Q: What does r²SCAN with HSE06 band edges give for Ir on In's site in InAl3P4 in P-43m (an ordered alloy)?
A: The ZPL (e⁻ capture at q = +1) is 1.34 eV, the reorganization energy for electron capture by the q = +1 defect is 0.22 eV, the average phonon energy ⟨ħω⟩ for electron trapping at a defect of charge +1 is 38 meV, the lower-bound estimate of the Huang–Rhys parameter S for electron trapping in charge state +1 is 5.8, the classical nonradiative multiphonon (NMP) barrier for electron capture in charge state +1 is 1.44 eV and the emission FWHM at 300 K for electron capture in charge state +1 is 0.27 eV.

Task: estimate the hybrid DFT (HSE06) result for Au on Al's site in YAl3N4 in Cm (an ordered alloy, on the 2a site with 4 N neighbours at a mean 1.96 Å).
Answer: ZPL (e⁻ capture at q = -1) 2.15 eV, reorganization energy for electron capture by the q = -1 defect 0.70 eV, average phonon energy ⟨ħω⟩ for electron trapping at a defect of charge -1 56 meV, classical nonradiative multiphonon (NMP) barrier for electron capture in charge state -1 0.74 eV, PL band maximum ħω_max for radiative capture of a CBM electron in charge state -1 1.44 eV and emission FWHM at 300 K for electron capture in charge state -1 0.52 eV

Task: estimate the r²SCAN+rVV10 with HSE06 band edges + a polaron self-interaction correction result for a F interstitial defect (F$_\text{i}$) in ordered Mg$_{0.75}$Cd$_{0.25}$Te in P$\bar{4}$3m (an ordered alloy) (remark: a lower state may be missing; a charge may not be stable).
Answer: ZPL (e⁻ capture at q = 0) 2.25 eV, reorganization energy for electron capture by the q = 0 defect 0.34 eV, average phonon energy ⟨ħω⟩ for electron trapping at a defect of charge 0 25 meV, lower-bound estimate of the Huang–Rhys parameter S for electron trapping in charge state 0 13.5, classical nonradiative multiphonon (NMP) barrier for electron capture in charge state 0 2.66 eV and emission FWHM at 300 K for electron capture in charge state 0 0.33 eV

Q: What does hybrid DFT (HSE06) give for Mn on Ti's site in rhombohedral BaTiO3 in R3m (remark: this method missed its lab check on levels)?
A: The ZPL energy for hole capture by the -2 charge state is 2.19 eV, the lattice relaxation energy for hole capture by the -2 charge state is 1.25 eV, the mean energy of the phonons coupled to hole capture by a centre of charge -2 is 66 meV, the lower bound on the HR factor for hole capture at charge -2 is 18.8, the classical activation energy for non-radiative capture of a hole by the defect with charge -2 is 0.18 eV and the vertical emission energy for radiative hole capture by the -2 state is 0.94 eV.

Q: What does r²SCAN with HSE06 band edges give for a Bi substitutional on Sc (Bi$_\text{Sc}$) in ordered Sc$_{0.125}$Al$_{0.875}$N in Cm (an ordered alloy)?
A: The ZPL energy for hole capture by the 0 charge state is 2.93 eV, the lattice relaxation energy for hole capture by the 0 charge state is 0.82 eV, the mean energy of the phonons coupled to hole capture by a centre of charge 0 is 58 meV, the lower bound on the HR factor for hole capture at charge 0 is 14.0, the classical activation energy for non-radiative capture of a hole by the defect with charge 0 is 1.38 eV and the free-to-bound emission linewidth at 300 K (hole capture in charge state 0) is 0.57 eV.

Q: What does r²SCAN with HSE06 band edges give for a Ba substitutional on Ge (Ba$_\text{Ge}$) in rutile GeO$_{2}$ in P4$_{2}$/mnm?
A: The ZPL (e⁻ capture at q = 0) is 2.21 eV, the reorganization energy for electron capture by the q = 0 defect is 0.90 eV, the average phonon energy ⟨ħω⟩ for electron trapping at a defect of charge 0 is 71 meV, the lower-bound estimate of the Huang–Rhys parameter S for electron trapping in charge state 0 is 12.7, the classical nonradiative multiphonon (NMP) barrier for electron capture in charge state 0 is 0.47 eV and the emission FWHM at 300 K for electron capture in charge state 0 is 0.64 eV.

Q: What does r²SCAN with HSE06 band edges + a polaron self-interaction correction give for a Na substitutional on Al (Na$_\text{Al}$) in ordered In$_{0.5}$Al$_{0.5}$P in P$\bar{4}$m2?
A: The ZPL (e⁻ capture at q = -1) is 1.41 eV, the reorganization energy for electron capture by the q = -1 defect is 0.34 eV, the average phonon energy ⟨ħω⟩ for electron trapping at a defect of charge -1 is 29 meV, the lower-bound estimate of the Huang–Rhys parameter S for electron trapping in charge state -1 is 11.6, the classical nonradiative multiphonon (NMP) barrier for electron capture in charge state -1 is 0.86 eV and the emission FWHM at 300 K for electron capture in charge state -1 is 0.33 eV.

Q: What does hybrid DFT (HSE06) give for W on Ge's site in Ge4Se3S in P-1 (an ordered alloy, on the 2i site with 1 S + 2 Se neighbours at a mean 2.53 Å)?
A: The ZPL energy for hole capture by the 0 charge state is 0.73 eV, the lattice relaxation energy for hole capture by the 0 charge state is 0.29 eV, the mean energy of the phonons coupled to hole capture by a centre of charge 0 is 24 meV, the lower bound on the HR factor for hole capture at charge 0 is 12.2, the classical activation energy for non-radiative capture of a hole by the defect with charge 0 is 0.16 eV and the vertical emission energy for radiative hole capture by the 0 state is 0.44 eV.

Task: estimate the r²SCAN with HSE06 band edges result for a Si substitutional on Pb (Si$_\text{Pb}$) in orthorhombic perovskite PbZrO$_{3}$ in Pbam (on the 4g site with 4 O neighbours at a mean 2.50 Å) (remark: a lower state may be missing).
Answer: ZPL energy for hole capture by the 0 charge state 2.58 eV, lattice relaxation energy for hole capture by the 0 charge state 1.23 eV, mean energy of the phonons coupled to hole capture by a centre of charge 0 65 meV, lower bound on the HR factor for hole capture at charge 0 19.0, classical activation energy for non-radiative capture of a hole by the defect with charge 0 0.37 eV and free-to-bound emission linewidth at 300 K (hole capture in charge state 0) 0.72 eV

Q: What does hybrid DFT (HSE06) give for vanadium (V, which isn't a vacancy) on Bi's site in rhombohedral Bi2Te3 in R-3m (remark: this method missed its lab check on levels)?
A: The ZPL (e⁻ capture at q = 0) is 0.70 eV, the reorganization energy for electron capture by the q = 0 defect is 0.18 eV, the average phonon energy ⟨ħω⟩ for electron trapping at a defect of charge 0 is 13 meV, the lower-bound estimate of the Huang–Rhys parameter S for electron trapping in charge state 0 is 13.7, the classical nonradiative multiphonon (NMP) barrier for electron capture in charge state 0 is 0.38 eV and the PL band maximum ħω_max for radiative capture of a CBM electron in charge state 0 is 0.52 eV.

Task: estimate the r²SCAN with HSE06 band edges result for a W substitutional on Si (W$_\text{Si}$) in zircon-type ZrSiO$_{4}$.
Answer: ZPL energy for hole capture by the +1 charge state 3.43 eV, lattice relaxation energy for hole capture by the +1 charge state 1.28 eV, mean energy of the phonons coupled to hole capture by a centre of charge +1 73 meV, lower bound on the HR factor for hole capture at charge +1 17.4, classical activation energy for non-radiative capture of a hole by the defect with charge +1 0.91 eV and free-to-bound emission linewidth at 300 K (hole capture in charge state +1) 0.76 eV

Task: estimate the DD-RSH-CAM result for a Rh substitutional on Y (Rh$_\text{Y}$) in YAG (Y$_{3}$Al$_{5}$O$_{12}$).
Answer: ZPL (e⁻ capture at q = 0) 4.65 eV, reorganization energy for electron capture by the q = 0 defect 1.57 eV, average phonon energy ⟨ħω⟩ for electron trapping at a defect of charge 0 70 meV, lower-bound estimate of the Huang–Rhys parameter S for electron trapping in charge state 0 22.6, classical nonradiative multiphonon (NMP) barrier for electron capture in charge state 0 1.51 eV and PL band maximum ħω_max for radiative capture of a CBM electron in charge state 0 3.08 eV

Q: What does r²SCAN with HSE06 band edges give for interstitial P in β-MoSi2 in P6222 (remark: an unsure finite-size correction; a lower state may be missing; this method missed its lab check on levels)?
A: The ZPL (e⁻ capture at q = +3) is 0.31 eV, the reorganization energy for electron capture by the q = +3 defect is 0.12 eV and the classical nonradiative multiphonon (NMP) barrier for electron capture in charge state +3 is 0.08 eV.

Task: estimate the DD-RSH-CAM result for an Au substitutional on In (Au$_\text{In}$) in ordered In$_{0.25}$Al$_{0.75}$As in P$\bar{4}$3m (an ordered alloy).
Answer: ZPL energy for hole capture by the -2 charge state 1.15 eV, lattice relaxation energy for hole capture by the -2 charge state 0.17 eV, mean energy of the phonons coupled to hole capture by a centre of charge -2 29 meV, lower bound on the HR factor for hole capture at charge -2 6.0, classical activation energy for non-radiative capture of a hole by the defect with charge -2 1.37 eV and vertical emission energy for radiative hole capture by the -2 state 0.98 eV

Task: estimate the hybrid DFT (HSE06) result for a Pd substitutional on B (Pd$_\text{B}$) in zinc-blende BP.
Answer: ZPL (e⁻ capture at q = +1) 1.23 eV, reorganization energy for electron capture by the q = +1 defect 0.14 eV, average phonon energy ⟨ħω⟩ for electron trapping at a defect of charge +1 55 meV, lower-bound estimate of the Huang–Rhys parameter S for electron trapping in charge state +1 2.5, classical nonradiative multiphonon (NMP) barrier for electron capture in charge state +1 2.18 eV and PL band maximum ħω_max for radiative capture of a CBM electron in charge state +1 1.10 eV

Q: What does hybrid DFT (HSE06) give for interstitial Ni in rutile MgF2 in P42/mnm (remark: a lower state may be missing; this method missed its lab check on levels)?
A: The ZPL energy for hole capture by the +1 charge state is 5.09 eV, the lattice relaxation energy for hole capture by the +1 charge state is 2.26 eV, the mean energy of the phonons coupled to hole capture by a centre of charge +1 is 50 meV, the lower bound on the HR factor for hole capture at charge +1 is 44.8, the classical activation energy for non-radiative capture of a hole by the defect with charge +1 is 0.89 eV and the vertical emission energy for radiative hole capture by the +1 state is 2.83 eV.